Compound & Case & Method & Remark & Result \\
\hline
TiN(111), with a full layer of O in the places of the next N, and H on one O in three, carrying the product of O-H* + Ru(dmbd)(CO)3 → O-Ru(CO)3(dmbd·H)* & H2 adsorbed, 0.93 nm² cell & r²SCAN+rVV10 & includes a rearrangement of the surface & minimum H(molecule)–Ru(surface) distance 1.85 Å; largest adsorption-induced H–H bond stretch in the molecule 8 %; q$_{Bader}$ of the adsorbed molecule 0.06 e \\
($\bar{1}$11) facet of monoclinic HfO$_{2}$ bearing 2.3 terminal and 6.9 bridging chlorine atoms per square nanometer & methoxo(methyl)bis(methylcyclopentadienyl)hafnium adsorbed, 1.31 nm² cell & HSE06-D3(BJ)//r²SCAN+rVV10 & not checked against measurements; includes the strain of a crowded layer & E$_{ads}$ of the molecule (negative = bound) -0.96 eV \\
amorphous SiO$_{2}$ with 4.1 OH per 100 Å² of surface & (1-ethyl-1,4-cyclohexadiene)(ethylbenzene)ruthenium adsorbed on a full inhibitor layer of trimethoxy(propyl)silane (bound by Si(nPr)(OMe)3 + H* → SiC5H13O2* + CH4O; 2.8 per nm²), 1.45 nm² cell, gas at 10 Pa & transition-state theory on r²SCAN+rVV10 & not checked against measurements; one patch of a glass that a learned potential made; the slab has a lower form; with estimated vibrations & log10 of the equilibrium fractional coverage by the intact molecule at 250 °C, ignoring reactions -9.2 \\
bare W(110) surface & tetrakis(dimethylamido)hafnium adsorbed on a full inhibitor layer of pinacolborane (bound by HBpin → BC6H12O2* + ½ H2; 2.7 per nm²), 1.48 nm² cell, gas at 10 Pa & transition-state theory on rev-vdW-DF2//r²SCAN+rVV10 & not checked against measurements; with estimated vibrations & log10 of the equilibrium fractional coverage by the intact molecule at 250 °C, ignoring reactions -9.7 \\
disordered RuO$_{2}$ on Ru(0001) with an OH density of 3.8 nm⁻² (ruthenium native-oxide model) & reaction Ru(chd)(CO)3 → C9H7O3Ru* + H* (by C-H scission; Ru(chd)(CO)3 = tricarbonyl(1,3-cyclohexadiene)ruthenium), 1.57 nm² cell, gas at 10 Pa & transition-state theory on r²SCAN+rVV10 & this method missed its lab check on sticking probabilities; a lower, reacted state exists; one patch of a glass that a learned potential made; with estimated vibrations & log10 of the pre-exponential factor for the reaction from the adsorbed state in s⁻¹ at 250 °C 11.7; log10(k/s⁻¹) from the adsorbed state at 250 °C 1.4 \\
β-Si$_{3}$N$_{4}$(0001) slab with surface densities of 6.0 nm⁻² for Cl and 6.0 nm⁻² for NH & reaction Cl* + Hf(NEtMe)4 → NEtMe* + HfCl(NEtMe)3 (Hf(NEtMe)4 = tetrakis(ethylmethylamido)hafnium), 1.50 nm² cell, gas at 10 Pa & transition-state theory on optB88-vdW//r²SCAN+rVV10 & r2SCAN+rVV10 missed its lab check on sticking probabilities & Arrhenius E$_{a}$ of the reaction from the adsorbed state at 250 °C 2.44 eV; log10(k/s⁻¹) from the adsorbed state at 250 °C -15.2; log10 of the backward rate constant (s⁻¹) at 250 °C -20.8; log10 of the reaction probability at 250 °C -26.2 \\
bare Ru(0001) surface & bis(diethylamino)silane adsorbed on a full inhibitor layer of butanethiol (bound by BuSH → C4H9S* + ½ H2; 5.7 per nm²), less one molecule per cell,, 1.57 nm² cell & optB88-vdW//r²SCAN+rVV10 & not checked against measurements & E$_{ads}$ of the molecule (negative = bound) -0.91 eV \\
bare cubic TaN(100), distorted & MoO2Br2 adsorbed, 1.54 nm² cell & r²SCAN+rVV10 & the ideal slab's distortion is peculiar to this cell & minimum O(molecule)–Ta(surface) distance 1.90 Å; minimum Mo(molecule)–N(surface) distance 2.14 Å; minimum Br(molecule)–Ta(surface) distance 2.66 Å; Δd$_{max}$(Mo–O)/d$_{0}$ upon adsorption 16 %; q$_{Bader}$ of the adsorbed molecule -1.88 e \\
bare Cu(100) surface & reaction [C4H9S]* + MoCl5 → Cl* + [C4H9S]MoCl4 at a full inhibitor layer of butanethiol (bound by BuSH → C4H9S* + ½ H2; 5.9 per nm²), less one molecule per cell,, 1.01 nm² cell & r²SCAN+rVV10 & the reference layer relaxed to a lower form & atoms-in-molecules (AIM) charge of the reacting Cu atom at the transition state 0.17 e; atoms-in-molecules (AIM) charge of the reacting S atom at the transition state -0.48 e; atoms-in-molecules (AIM) charge of the reacting Mo atom at the transition state 1.62 e; atoms-in-molecules (AIM) charge of the reacting Cl atom at the transition state -0.60 e \\
Cu2O(100) with 5.6 bridging OH per nm² (a model of copper's native oxide), carrying the product of O-H* + Mo(NtBu)2(NMe2)2 → O-Mo(NtBu)2(NMe2)* + HNMe2 & reaction Mo(NtBu)2(NMe2)* + H2 → MoH(NtBu)(NHtBu)(NMe2)*, 1.43 nm² cell & r²SCAN+rVV10 & not checked against measurements & final-state energy with products adsorbed, relative to reactants at infinite separation 0.17 eV \\
amorphous Al$_{2}$O$_{3}$ with 7.2 OH per 100 Å² of surface & reaction [C8H11O2Si]* + Mo(CO)6 → [C8H11O2Si]Mo(CO)5* + CO at a full inhibitor layer of trimethoxy(phenyl)silane (bound by SiPh(OMe)3 + H* → SiC8H11O2* + CH4O; 1.8 per nm²), 1.11 nm² cell, gas at 10 Pa & transition-state theory on ωB97M-V//r²SCAN+rVV10 & not checked against measurements; one patch of a glass that a learned potential made; the slab has a lower form; with estimated vibrations & Arrhenius E$_{a}$ of the reaction from the adsorbed state at 250 °C 1.25 eV; log10(k/s⁻¹) from the adsorbed state at 250 °C 0.8; log10 of the backward rate constant (s⁻¹) at 250 °C 7.4; log10 of the reaction probability at 250 °C -9.8 \\
clean (010) surface of orthorhombic NiSi (Pnma, b < a and b < c) & reaction [C4H9S]* + Hf(NMe2)4 → NMe2* + [C4H9S]Hf(NMe2)3 (Hf(NMe2)4 = tetrakis(dimethylamido)hafnium) at a full inhibitor layer of butanethiol (bound by BuSH → C4H9S* + H*; 4.4 per nm²), less one molecule per cell,, 1.13 nm² cell, gas at 10 Pa & transition-state theory on optB88-vdW//r²SCAN+rVV10 & not checked against measurements; crowded by its periodic images; from a constrained structure, not a true saddle; other bonds change too; the reference layer relaxed to a lower form; the slab has a lower form; with estimated vibrations & base-10 logarithm of the per-site net rate in s⁻¹ at 150 °C, assuming no competing reactions -24.2; base-10 logarithm of the per-site net rate in s⁻¹ at 250 °C, assuming no competing reactions -20.9; base-10 logarithm of the per-site net rate in s⁻¹ at 350 °C, assuming no competing reactions -18.7 \\